Simulation summary

monoclinic LiYBaTe₃ in P2₁/m, monoclinic / PET-MAD-S 1.6+D3(BJ) (machine-learned potential) / formation energy -1.76 eV/atom
tetragonal AlCoGe in P4/nmm, tetragonal / PBEsol / formation energy -0.38 eV/atom
orthorhombic GaCuO₂ in Pna2₁, orthorhombic / mBEEF / energy at which optical absorption first reaches 10 per micrometre 2.286 eV / R(589 nm) 15.83 % / refractive index at a wavelength of 589 nm 2.223 / imaginary part of the refractive index at 589 nm 0.420 / refractive index at a wavelength of 193 nm 1.855 / imaginary part of the refractive index at 193 nm 0.697
monoclinic Fe₂CrS₄ in Cm, monoclinic / BEEF-vdW (remark: doubtful: the result may owe much to the strain of another method's geometry) / spin polarization around the Fermi energy -47.00 % / largest on-site spin moment 2.785 μB